At the r2SCAN meta-GGA level, tetragonal (P42/nmc) Hf0.5Zr0.5O2 doped with Sn on 6.25% of the cation sites, plus uncompensated vacancies on 3.12% of the O sites (relaxed lattice parameters and positions (zero stress), one Hf15Zr15Sn2O62 SQS, no configurational averaging) (remark: not checked against measurements) shows a minimum pseudocubic lattice parameter of 5.086 Å, a pseudocubic lattice parameter bpc, with apc ≤ bpc ≤ cpc of 5.093 Å and a maximum pseudocubic lattice parameter of 5.223 Å.
According to optB88-vdW//rev-vdW-DF2, SiCl3F adsorbed on the Co/Si-terminated CoSi(100) surface (remark: the same calculation in rev-vdW-DF2 missed its lab check on binding energies) has an adsorption free energy in the harmonic approximation at 200 °C and 10 Pa of 0.57 eV, an adsorption free energy in the harmonic approximation at 300 °C and 10 Pa of 0.82 eV and an adsorption free energy in the harmonic approximation at 400 °C and 10 Pa of 1.06 eV.